PET-MAD-S 1.6+D3(BJ) (machine-learned potential) gives HfSn2O6 (P-31m, No. 162) (+1.2% [0001] uniaxial strain) a lowest zone-centre optic mode frequency (negative when imaginary) of 102.0 1/cm.
PET-OMat-S (machine-learned potential) gives Ru6AlSi (P4/mmm, No. 123) a lowest zone-centre optic mode frequency (negative when imaginary) of -54.31 1/cm.
DFT (PBEsol) gives Zn3HgS4 (Cmmm) a lowest zone-centre optic mode frequency (negative when imaginary) of -96.91 1/cm.
MACE-MPA-0 (machine-learned potential) gives Ti6Al3C2N (Cm, No. 8) a lowest zone-centre optic mode frequency (negative when imaginary) of 159.4 1/cm.
PET-MAD-S 1.6 (machine-learned potential) predicts that HgSnF6 (R-3, No. 148) has a lowest zone-centre optic mode frequency (negative when imaginary) of 85.14 1/cm.
DFT (PBEsol) predicts that CaCdAsH (P63mc, No. 186) has a lowest zone-centre optic mode frequency (negative when imaginary) of 60.46 1/cm.
DFT (PBEsol) predicts that LuMoO4Br (P-1, No. 2) (-1.6% [001] uniaxial strain) has a lowest zone-centre optic mode frequency (negative when imaginary) of 40.92 1/cm.
MACE-MPA-0 (machine-learned potential) predicts that HfMo3C2N2 (P-3m1, No. 164) has a lowest zone-centre optic mode frequency (negative when imaginary) of 54.41 1/cm.
r2SCAN meta-GGA gives Ga2SiS (I-42d) (+1% uniaxial strain along [100]) a lowest zone-centre optic mode frequency (negative when imaginary) of 84.40 1/cm, a direction-averaged optical dielectric constant of 10.23 and a direction-averaged n(0) of 3.199.
DFT (PBEsol) gives SrHfF6 (R-3m, No. 166) a lowest zone-centre optic mode frequency (negative when imaginary) of -55.95 1/cm, a direction-averaged optical dielectric constant of 2.430, a direction-averaged n(0) of 1.559 and a birefringence Δn (ne − no) of 0.027.
SevenNet-0 (machine-learned potential) gives AgCdAlS3 (Cm) a lowest zone-centre optic mode frequency (negative when imaginary) of 43.64 1/cm.
PET-OMAD-S+D3(BJ) (machine-learned potential) gives LuScTe2BrCl (Pmm2, No. 25) (under biaxial strain of +1.5% in the (001) plane) a lowest zone-centre optic mode frequency (negative when imaginary) of 28.77 1/cm.
PET-OMat-S (machine-learned potential) predicts that TaCoIr2 (I-4m2) has a lowest zone-centre optic mode frequency (negative when imaginary) of 104.0 1/cm.
MACE-MPA-0 (machine-learned potential) gives TaNi5 (C2/m, No. 12) a lowest zone-centre optic mode frequency (negative when imaginary) of 119.0 1/cm.
r2SCAN+rVV10 predicts that WTiS2Se2 (R3m, No. 160) has a lowest zone-centre optic mode frequency (negative when imaginary) of 24.48 1/cm.
r2SCAN meta-GGA gives Mg3ZnSe3Te (Pm, No. 6) a lowest zone-centre optic mode frequency (negative when imaginary) of 49.61 1/cm.
DFT (PBEsol) gives Ti6PtGa (Pm-3, No. 200) a lowest zone-centre optic mode frequency (negative when imaginary) of 121.4 1/cm, an e-ph coupling constant of 0.683 and an electronic mean free path at room temperature of 1.611 nm.
r2SCAN meta-GGA predicts that NbAsP (C2/m, No. 12) (strained +3.6% in shear between [001] and [010]) has a lowest zone-centre optic mode frequency (negative when imaginary) of 143.0 1/cm.
DFT (PBEsol) predicts that Cs2SrMg2S4 (C2/m, No. 12) has a lowest zone-centre optic mode frequency (negative when imaginary) of 39.06 1/cm, a direction-averaged optical dielectric constant of 4.070 and a direction-averaged n(0) of 2.017.
DFT (PBEsol) predicts that Pb3MgSe2Te2 (R3m, No. 160) (under biaxial strain of +1% in the (10-10) plane) has a lowest zone-centre optic mode frequency (negative when imaginary) of 37.43 1/cm.
DFT-LDA predicts that TlHCl (I4/mmm, No. 139) has a lowest zone-centre optic mode frequency (negative when imaginary) of -66.31 1/cm.
rev-vdW-DF2 predicts that AuZn2AlTe4 (I-42m, No. 121) (remark: doubtful: the pseudopotential, basis or grid may have caused an error) has a lowest zone-centre optic mode frequency (negative when imaginary) of -83.12 1/cm.
r2SCAN meta-GGA gives Mn2AlGe (I4mm, No. 107) (under uniaxial strain of +2% in the [110] direction, other dimensions fixed) a lowest zone-centre optic mode frequency (negative when imaginary) of 110.3 1/cm.
rVV10 gives TaMoS3Te (P3m1, No. 156) a lowest zone-centre optic mode frequency (negative when imaginary) of 22.27 1/cm.
r2SCAN meta-GGA gives Hf2NiSn3 (R-3m) a lowest zone-centre optic mode frequency (negative when imaginary) of -50.24 1/cm.
DFT (PBEsol) predicts that InGaSTe (Pm, No. 6) has a lowest zone-centre optic mode frequency (negative when imaginary) of 38.59 1/cm.
N12 predicts that cadmium silicon diphosphide chalcopyrite (+1.5% [100] uniaxial strain) has a lowest zone-centre optic mode frequency (negative when imaginary) of 70.95 1/cm.
HSE06 hybrid DFT gives NaY2AgSe4 (P2/m, No. 10) (-3% [010] uniaxial strain) a lowest zone-centre optic mode frequency (negative when imaginary) of 10.39 1/cm.
r2SCAN+D3(BJ) predicts that rhombohedral antimony tritelluride has a lowest zone-centre optic mode frequency (negative when imaginary) of 47.83 1/cm.
r2SCAN+D3(BJ) predicts that FrNa2AsO4 (I-42m, No. 121) has a lowest zone-centre optic mode frequency (negative when imaginary) of 69.21 1/cm, a direction-averaged optical dielectric constant of 2.727, a direction-averaged n(0) of 1.651 and a birefringence Δn (ne − no) of 0.007.
DFT (PBEsol) gives HgMg4STe4 (R3m) a lowest zone-centre optic mode frequency (negative when imaginary) of 19.21 1/cm.
HSE06 hybrid DFT predicts that Ge2AlTaO6 (R-3m, No. 166) has a lowest zone-centre optic mode frequency (negative when imaginary) of -88.18 1/cm.